Calculated properties

When ordered LiCl0.5I0.5 (#122) ((001) biaxial strain, ε_∥ = +3%, ε_⊥ = 0) is calculated with vdW-DF3-opt1, the strain energy per atom is 5.428 meV/atom and the average in-plane stress (tensile positive) is 1.165 GPa.